HSE06 gives Ca2PaScBi4 (P2/m) a theoretical band gap of 0.38 eV.

Experimentally, Al2Se3 (Cc) has a band gap of 3.1 eV (α, monoclinic). HSE06 gives Al2Se3 (Cc) a theoretical band gap of 2.90 eV.

HSE06 gives Fe1 La2 Mn1 O6 (No. 12) a theoretical band gap of 2.26 eV.

r2SCAN gives CrB-type ThRu a theoretical band gap of 0.00 eV.

HSE06 predicts that Ba3 Sb2 Se7 (No. 15) has a theoretical band gap of 1.98 eV.

HSE06 predicts that Al1 Fe1 Hf1 Ir1 (No. 216) has a theoretical band gap of 1.51 eV.

HSE06 predicts that H2 Li2 Mn1 O10 P2 V1 (No. 2) has a theoretical band gap of 2.74 eV.

HSE06 gives Co1 S3 U1 (No. 62) a theoretical band gap of 0.63 eV.